Computed values

HSE12s run on rock-salt CdO, biaxially strained by +1.6% in the (001) plane (remark: doubtful) finished: computed min. direct gap = 2.366 eV [experiment: unstrained CdO (Fm-3m): smallest direct gap = 2.35 eV (295 K)]